{"formula": "Mg2SiO4", "sg": "P-3m1", "case": "C incorporated on the O sublattice (CO) (site 1 of 2), 1 in 24", "xc": "optB86b-vdW", "remark": "doubtful: it includes the strain energy of another functional's geometry", "ΔE_sub [eV]": 9.27}
{"formula": "BGO (Bi4Ge3O12)", "case": "Ag incorporated on the Ge sublattice (AgGe), 1 in 6", "xc": "PBEsol", "ΔE_sub [eV]": 7.21}
{"formula": "Ti3VC2N2", "sg": "P4/mmm", "case": "Sn substituting for V, 1 in 4", "xc": "PBEsol", "ΔE_sub [eV]": 5.46}
{"formula": "Sn3Te", "sg": "P4/mmm", "case": "S incorporated on the Te sublattice (STe), 1 in 8", "xc": "r2SCAN+D3(BJ)", "ΔE_sub [eV]": -0.41}
{"formula": "Rh", "sg": "Fm-3m", "case": "Zr substituting for Rh, 1 in 27", "xc": "SOGGA11", "ΔE_sub [eV]": -2.40}
{"formula": "monoclinic RbPO3", "sg": "P21/c, monoclinic", "case": "substitutional K on the Rb site, 1 of 8 replaced", "xc": "PET-OMat-S (machine-learned potential)", "ΔE_sub [eV]": 0.01}
{"formula": "In3PSb2", "sg": "P3m1", "case": "Sn incorporated on the P sublattice (SnP) (site 2 of 2), 1 in 6", "xc": "r2SCAN", "ΔE_sub [eV]": 0.84}
{"formula": "Co2HfSi2", "sg": "I4/mmm", "case": "Mn substituting for Co, 1 in 10", "xc": "MACE-MPA-0 (machine-learned potential)", "ΔE_sub [eV]": 0.67}
{"formula": "Mo3Al2C", "sg": "P4132", "case": "Mn substituting for Mo, 1 in 12", "xc": "r2SCAN", "remark": "doubtful: it includes the strain energy of another functional's geometry", "ΔE_sub [eV]": -0.16}
{"formula": "ZrTi2V3C6", "sg": "C2/m", "case": "Mn incorporated on the Ti sublattice (Mn_{Ti}), 1 in 4", "xc": "LDA", "remark": "doubtful: it includes the strain energy of another functional's geometry", "ΔE_sub [eV]": 3.21}
{"formula": "VMoPtNi", "sg": "Pmmm", "case": "Fe incorporated on the vanadium sublattice (Fe_{V}), 1 in 8", "xc": "PBEsol", "ΔE_sub [eV]": 0.92}
{"formula": "SnGe11", "sg": "R3", "case": "Sb incorporated on the Sn sublattice (SbSn), 1 in 4", "xc": "r2SCAN+SOC", "remark": "doubtful: it includes the strain energy of another functional's geometry", "ΔE_sub [eV]": 0.61}